DFT results

[r2SCAN] corundum-type Mg₄Ta₂O₉ (remark: the highest polar mode's): ωTO(Γ) = 773 cm⁻¹
[r²SCAN+D4] stannite copper cobalt tin sulfide (remark: the highest polar mode's): ωTO(Γ) = 350 cm⁻¹